Computed values

r²SCAN, of the electrons alone, at long wavelengths predicts that triclinic Ca₂TiSi₃O₁₀ (P1̄) has a refr. index of 1.882 and an optical birefringence of 0.082.
r²SCAN, of the electrons alone, at long wavelengths predicts that orthorhombic Na₂AuP (Cmcm) has a refr. index of 3.229 and an optical birefringence of 1.443.
r²SCAN, of the electrons alone, at long wavelengths predicts that cubic CuCl (Fm3̄m) has a refr. index of 2.424 and an optical birefringence of 0.000. When CuCl (cubic, F-43m) is measured, the refractive index is 1.93.
r²SCAN, of the electrons alone predicts that trigonal Li₃BiBr₆ (P31m) has a refr. index of 1.835 and an optical birefringence of 0.006.
r²SCAN, of the electrons alone, at long wavelengths predicts that Tl2TiF6 (P-3m1) has a refr. index of 1.764 and an optical birefringence of 0.051.
r²SCAN, of the electrons alone, at long wavelengths predicts that cubic Na₃AsS₄ (I4̄3m) has a refr. index of 2.054 and an optical birefringence of 0.000.
r²SCAN, of the electrons alone, at long wavelengths gives trigonal BaMg₂Sb₂ (P3̄m1) a refr. index of 2.958 and an optical birefringence of 0.018.
r²SCAN, of the electrons alone, at long wavelengths predicts that GaAl3O6 (Pna21) has a refr. index of 1.794 and an optical birefringence of 0.009.
r²SCAN, of the electrons alone, at long wavelengths gives rhombohedral ScPa₃N₆ (R3̄) a refr. index of 3.005 and an optical birefringence of 0.128.
r²SCAN, of the electrons alone, at long wavelengths predicts that hexagonal Na₄Al₃Si₃O₁₂Cl (P6₃) has a refr. index of 1.441 and an optical birefringence of 0.028. Measurements on Na4Al3Si3O12Cl (sodalite, P-43n) find a refractive index of 1.4806 (at 671 nm, natural mineral, Bolivia).
r²SCAN, of the electrons alone, at long wavelengths predicts that LiScS2 (P-3m1) has a refr. index of 2.504 and an optical birefringence of 0.332.
r²SCAN, of the electrons alone, at long wavelengths gives orthorhombic Na₂Ni₃S₄ (Fddd) a refr. index of 2.842 and an optical birefringence of 0.457.
r²SCAN, of the electrons alone, at long wavelengths predicts that monoclinic KCd₆(P₃O₁₀)(P₂O₇)₂ (P2₁/m) has a refr. index of 1.701 and an optical birefringence of 0.026.
r²SCAN, of the electrons alone gives monoclinic BeB₂Se₄ (Pc) a refr. index of 2.628 and an optical birefringence of 0.068.
PBE, of the electrons alone, at long wavelengths predicts that orthorhombic NbCO₄ (Cmm2) has a refr. index of 1.960 and an optical birefringence of 0.178.
r²SCAN, of the electrons alone, at long wavelengths predicts that orthorhombic TlTaWO₆ (Imma) has a refr. index of 2.300 and an optical birefringence of 0.046.
r²SCAN, of the electrons alone, at long wavelengths gives K2NbSbO6 (I4/mmm) a refr. index of 2.131 and an optical birefringence of 0.021.
r²SCAN, of the electrons alone, at long wavelengths predicts that cubic NaTl₂BiF₆ (Fm3̄m) has a refr. index of 1.720 and an optical birefringence of 0.000.
PBEsol, of the electrons alone, at long wavelengths predicts that Li2B4O7 (I41cd) has a refr. index of 1.619 and an optical birefringence of 0.059. As measured, it has a refractive index of 1.5422 (at 1100 nm, along c, 293 K) and a size of the birefringence of 0.055 (at 1014 nm).
r²SCAN, of the electrons alone, at long wavelengths predicts that orthorhombic BaCaSi (Pnma) has a refr. index of 3.760 and an optical birefringence of 0.182.
r²SCAN, of the electrons alone gives orthorhombic LiGaBr₄ (Cmcm) a refr. index of 1.803 and an optical birefringence of 0.033.
r²SCAN, of the electrons alone, at long wavelengths predicts that cubic GaF₃ (Pm3̄m) has a refr. index of 1.435 and an optical birefringence of 0.000. When GaF3 (R-3c) is measured, the refractive index is 1.457 (at 589 nm).
r²SCAN, of the electrons alone, at long wavelengths predicts that PbYCuSe2S (Cmcm) has a refr. index of 3.152 and an optical birefringence of 0.112.
r²SCAN, of the electrons alone gives orthorhombic Ga₂AlSb₃ (Imm2) a refr. index of 3.645 and an optical birefringence of 0.017.
r²SCAN, of the electrons alone, at long wavelengths gives gamma-TeO₂ a refr. index of 2.140 and an optical birefringence of 0.113. In the lab, TeO2 (phase not stated) shows a refractive index of 2.35 (visible). In the lab, TeO2 (tellurite, Pbca) shows a size of the birefringence of 0.35 (single crystal, at 671 nm).
r²SCAN, of the electrons alone, at long wavelengths predicts that elpasolite K₂LiScF₆ has a refr. index of 1.465 and an optical birefringence of 0.000.
r²SCAN, of the electrons alone, at long wavelengths predicts that monoclinic CsBiGe₂O₆ (Pm) has a refr. index of 1.837 and an optical birefringence of 0.209.
r²SCAN, of the electrons alone, at long wavelengths gives orthorhombic TiPN₃ (Amm2) a refr. index of 2.594 and an optical birefringence of 0.488.
r²SCAN, of the electrons alone, at long wavelengths gives olivine-type Mg₂SnSe₄ a refr. index of 2.478 and an optical birefringence of 0.239.
r²SCAN, of the electrons alone, at long wavelengths gives rhombohedral HfAs₂O₇ (R3̄) a refr. index of 1.674 and an optical birefringence of 0.031.
r²SCAN, of the electrons alone, at long wavelengths gives rhombohedral Ca₂ScSbO₆ (R3) a refr. index of 1.963 and an optical birefringence of 0.029.
r²SCAN, of the electrons alone, at long wavelengths gives rhombohedral Na₃NbO₄ (R3m) a refr. index of 1.724 and an optical birefringence of 0.030.